Compound, Symmetry, Functional, Au 5d projected DOS at the Fermi level (states/eV per Au atom), Tl 6s projected DOS at the Fermi level (states/eV per Tl atom), Tl 6p projected DOS at the Fermi level (states/eV per Tl atom)
Li₂AuTl, F-43m, r²SCAN, 0.086, 0.059, 0.79